Simulation summary

Within DFT-HSE06, a Bi<sub>Ge</sub> center in amorphous Ge<sub>33.33</sub>O<sub>66.67</sub> (remark: this method failed its lab check; a learned potential made the glass) is found to have a σ of ε(+1/0) − E<sub>VBM</sub> over sites of 0.48 eV, a σ of ε(0/-1) − E<sub>VBM</sub> over sites of 0.49 eV and a σ of ε(+1/-1) − E<sub>VBM</sub> over sites of 0.24 eV.